At the r2SCAN+rVV10 level, amorphous Ge5Te52Se43 (remark: a learned potential made the glass) shows a harmonic vibrational heat capacity per unit mass at 500 K of 0.237 J/(g K) and a harmonic vibrational heat capacity per unit mass at 600 K of 0.238 J/(g K).
According to r2SCAN+rVV10, non-crystalline C79H21 (ρ = 2.713 g/cm³) (remark: a learned potential made the glass; the glass is under strong stress) has a harmonic vibrational heat capacity per unit mass at 100 K of 0.0786 J/(g K), a harmonic vibrational heat capacity per unit mass at 150 K of 0.201 J/(g K), a harmonic vibrational heat capacity per unit mass at 200 K of 0.357 J/(g K), a harmonic vibrational heat capacity per unit mass at 250 K of 0.530 J/(g K), a harmonic vibrational heat capacity per unit mass at 300 K of 0.709 J/(g K) and a harmonic vibrational heat capacity per unit mass at 400 K of 1.05 J/(g K).
At the r2SCAN+rVV10 level, amorphous Al51Mg29Y20 oxynitride with 23% N (remark: a learned potential made the glass) shows a harmonic vibrational heat capacity per unit mass at 500 K of 0.827 J/(g K) and a harmonic vibrational heat capacity per unit mass at 600 K of 0.863 J/(g K).
According to r2SCAN+rVV10, non-crystalline Ga2O3–SnO2 (63.9 mol% Ga2O3, 36.1 mol% SnO2) (remark: a learned potential made the glass) has a harmonic vibrational heat capacity per unit mass at 500 K of 0.542 J/(g K) and a harmonic vibrational heat capacity per unit mass at 600 K of 0.561 J/(g K).